Simulation summary

When an O atom (bonded to 1 In, 1 Ga and 2 Zn; 3.50 Å from the defect) at interstitial H (charge -1; as a hydroxyl; nearest metals Ga at 2.4 Å, Ga at 2.5 Å, Zn at 2.8 Å, Ga at 2.9 Å and Ga at 3.1 Å) in amorphous InGaZnO4 is calculated with LAK on r2SCAN geometries (remark: such values missed their lab check; a learned potential made the glass; metals trap two of the electrons, and in HSE06 such forms are almost never as stable as charge +1), the ¹⁷O QCC (C_Q) is -2.66 MHz.